First-principles data

## TiSbTe (C2/m, monoclinic), neutral Sb_Ti defect, 30-atom cell
r2SCAN results
density of states within about 0.4 eV of the Fermi level: 0.357 states/eV per atom